Simulation summary

Task: estimate the HISS result for Zn2GaAl (C2/m) (at 12 GPa).
Answer: density of states within about 0.2 eV of the Fermi energy 0.242 states/eV per atom and average Fermi velocity 15.91 10⁵ m/s

Task: estimate the AM05 result for Li5Br4F (R-3m).
Answer: average volume per atom 18 Å^3/atom

Q: What does r2SCAN meta-GGA give for Ru2RhNiAl4 (Pmm2) (-1% uniaxial strain along [100])?
A: The average volume per atom is 13 Å^3/atom.

Q: What does DFT (PBEsol) give for Pb2 S2 Se2 Ti1 (Fmm2)?
A: The Hill-averaged shear modulus G_H is 12.83 GPa, the VRH Young's modulus is 34.01 GPa, the Poisson's ratio from the Hill-averaged bulk and shear moduli is 0.325, the v_L (polycrystal) is 2.990 km/s and the polycrystalline transverse sound velocity is 1.522 km/s.

Task: estimate the MACE-MPA-0 (machine-learned potential) result for Li1 Na1 O4 Pd3 (Imm2).
Answer: average volume per atom 12 Å^3/atom

Q: What does DFT (PBEsol) give for Ge2Sn5Si (Cmm2) (-3% biaxial strain in the (001) plane)?
A: The average volume per atom is 30 Å^3/atom.

Q: What does PET-MAD-S 1.6 (machine-learned potential) give for B1 In2 Ir2 (Immm)?
A: The average volume per atom is 16 Å^3/atom.

Q: What does r2SCAN meta-GGA give for Ba2 Bi1 K1 O5 (Immm) ((010)-plane biaxial strain: -1%)?
A: The orientationally averaged electronic relative permittivity ε_r,∞ is 3.909 and the directionally averaged long-wavelength refractive index is 1.977.

Task: estimate the TPSS result for Al2 Fe1 Rh1 (P4/mmm) (remark: doubtful: it includes the strain energy of another functional's geometry).
Answer: E_form -0.7 eV/atom

Q: What does r2SCAN meta-GGA give for Cd3 Mg2 Se5 (I-4m2) (+1% biaxial strain parallel to (001), zero out-of-plane strain)?
A: The lowest optical-branch frequency at the BZ center (negative for an imaginary mode) is 37.90 cm^-1, the orientationally averaged electronic relative permittivity ε_r,∞ is 5.434 and the directionally averaged long-wavelength refractive index is 2.331.

Task: estimate the r2SCAN meta-GGA result for Hg1 Te5 Zn4 (R3m).
Answer: average volume per atom 30 Å^3/atom

Q: What does HSEsol give for Cr1 Cu1 Te4 (P2/m)?
A: The density of states within about 0.2 eV of the Fermi energy is 0.210 states/eV per atom, the spin polarisation near the Fermi level is 18.88 % and the largest on-site spin moment is 3.325 Bohr magnetons.